[r2SCAN, from the optical spectrum] AlBe2Ir (Fm-3m, #225): plasma frequency of the Drude term = 7.74 eV
[r2SCAN+rVV10, from the optical spectrum] ScRhSi (Pnma): plasma frequency of the Drude term = 2.67 eV
[r2SCAN, from the optical spectrum] Br2FTa (C2/m, #12): plasma frequency of the Drude term = 1.69 eV
[r2SCAN, from the optical spectrum] GeNaNiSr (Cmcm, #63): plasma frequency of the Drude term = 2.83 eV
[PBE, from the optical spectrum] YAuGa (Pnma), wavelength: 633, thickness: 10: plasma frequency of the Drude term = 3.95 eV
[r2SCAN, from the optical spectrum] MoNbTe (P4/nmm, #129), wavelength: 633, thickness: 10: plasma frequency of the Drude term = 3.89 eV
[r2SCAN, from the optical spectrum] AuMg2 (Pnma, #62): plasma frequency of the Drude term = 7.02 eV
[PBE, from the optical spectrum] LiMg2In (Pmmn), wavelength: 250, thickness: 10: plasma frequency of the Drude term = 4.07 eV
[r2SCAN, from the optical spectrum] C15 MgZn2 (Fd-3m, #227): plasma frequency of the Drude term = 6.33 eV
[r2SCAN, from the optical spectrum] CTc3U (Pm-3m, #221): plasma frequency of the Drude term = 4.52 eV
[r2SCAN+rVV10, from the optical spectrum] CsY4Se5 (P-6m2): plasma frequency of the Drude term = 2.62 eV
[PBEsol, from the optical spectrum] PdPtY2 (Fm-3m, #225), wavelength: 633, thickness: 10: plasma frequency of the Drude term = 5.98 eV